{"formula": "clean (100)-oriented TiN surface", "case": "reaction AlH3(NMe3) → AlH2(NMe3)* + H* (AlH3(NMe3) = trihydrido(trimethylamine)aluminium), simulation cell cross-section 1.16 nm²", "xc": "rev-vdW-DF2//r2SCAN+rVV10", "remark": "not checked against measurements; its electronic state is in doubt", "adsorbed-product state energy with respect to the isolated reactants [eV]": -0.94}
{"formula": "amorphous HfO₂ with 6.7 OH per 100 Å² of surface", "case": "tetrakis(dimethylamido)hafnium adsorbed on a full inhibitor layer of acetic acid (bound by AcOH + OH* → C2H3O2* + H2O; 6.7 per nm²), less one molecule per cell,, simulation cell cross-section 1.19 nm²", "xc": "HSE06-D3(BJ)//r2SCAN+rVV10", "remark": "not checked against measurements; one patch of a glass that a learned potential made", "molecular adsorption energy (negative if bound) [eV]": -1.03}